Simulation summary

Q: What does PET-MAD-S 1.6 (machine-learned potential) give for ZrWC (Fmmm)?
A: The total energy with respect to the Ima2-ordered phase is -56.20 meV atom⁻¹.

Task: estimate the PET-MAD-S 1.6 (machine-learned potential) result for InGaSeTe (Fmmm).
Answer: total energy with respect to the Ima2-ordered phase -0.744 meV atom⁻¹